DFT results

At the DFT (r2SCAN) level, Mg3NbCo8 (space group P3m1, trigonal) shows a total magnetic moment per atom of 1.01 μ_B/atom. At the DFT (r2SCAN) level, UCu5 (space group F-43m, cubic) shows a total magnetic moment per atom of 0.00 μ_B/atom. At the DFT (r2SCAN) level, Ti5Zn2Ga (space group I4/mmm, tetragonal) shows a total magnetic moment per atom of 0.29 μ_B/atom. At the DFT (r2SCAN) level, Co6AgP4 (space group P-6m2) shows a total magnetic moment per atom of 0.00 μ_B/atom. According to r2SCAN+U, Cs3LiFeO4 (space group Cc) has a total magnetic moment per atom of 0.00 μ_B/atom. According to DFT (r2SCAN), MnCu4Zn (space group C2/m, monoclinic) has a total magnetic moment per atom of 0.00 μ_B/atom. According to r2SCAN+U, LiCaMnF6 (space group C2/c, monoclinic) has a total magnetic moment per atom of 0.44 μ_B/atom. At the DFT (r2SCAN) level, Ba8Sn2Bi (space group C2/m, monoclinic) shows a total magnetic moment per atom of 0.00 μ_B/atom.